Simulation summary

Crystal & Symmetry & Case & Method & Result & experiment \\
\hline
Sr2NbAuO6 & Fm-3m & - & PBE+rVV10L & density of states within about 0.2 eV of the Fermi level 0.263 states/eV per atom & - \\
LiNiS2Se2 & P2/m & - & DFT (PBEsol) & density 4.604 g/cm³; mean distance to the nearest neighbour 2.276 Å; lattice constant a 4.969 Å; lattice constant b 3.614 Å; lattice constant c 5.779 Å; β of the conventional cell 90.99 ° & - \\
HgPbSe2 & - & two-dimensional crystal, +1.5% in-plane biaxial strain & HSE03 & theoretical band gap 0.65 eV & - \\
O3Sc2 & R-3 & under 4 GPa & r2SCAN meta-GGA & theoretical band gap 4.70 eV & O3Sc2 (cubic, Ia-3) at ambient pressure: band gap = 6.0 eV \\